Crystal  Symmetry  System  Method  Remark  Result
tetragonal Ga2 In1 La1 Pt1(100) surface  #129  slab thickness = 8.8 Å  optB88-vdW  -  WF 4.15 eV
rhombohedral Ge1 N8 Si3 Sn2  #160  neutral vacancy on the nitrogen sublattice (V_{N}) (next to 1 Ge and 3 Si), 28-atom supercell  r2SCAN meta-GGA  -  average nearest-neighbor outward relaxation at the defect site 0.075 Å; largest host-atom relaxation distance 0.118 Å
trigonal Cl6 Cs1 In1 V1(11-20) surface  #149  slab thickness = 9.8 Å  HISS  not the ground state; doubtful: the result may owe much to the strain of another method's geometry  computed E_g 0.78 eV
SrMgCu10  Pmmm  neutral Cu vacancy (site 4 of 5), 24-atom cell, from the pure elements  r2SCAN meta-GGA  -  energy of formation 0.64 eV
monoclinic In2 Sc3 Se6  #12  -  SevenNet-0 (machine-learned potential)  -  lowest Γ-point phonon frequency excluding acoustic modes (imaginary reported as negative) 37.21 cm⁻¹
sphalerite (zinc sulfide)  -  nickel on the zinc site (Ni_{Zn}), 1 out of 16  MVS  -  net spin magnetization integrated over the cell 2.003 μ_B; max. atomic spin moment m_s 1.330 μ_B
tetragonal Ag3 Ca1 In1(100) surface  #107  slab thickness = 6.2 Å  N12  -  WF 3.10 eV
tetragonal In8 Sr1  #139  neutral strontium on the indium site (Sr_{In}) (next to 11 In and 1 Sr), 27-atom supercell  DFT (PBEsol)  -  average nearest-neighbor outward relaxation at the defect site 0.136 Å; largest host-atom relaxation distance 0.746 Å